| Formula | Space group | Method | Remark | Volume per atom [A^3/atom] |
|---|---|---|---|---|
| CrFeRh₂ | I4/mmm | PBEsol | doubtful | 12.7 |
| Cs2AgBiSb2 | P-4m2 | RPBE | - | 43.3 |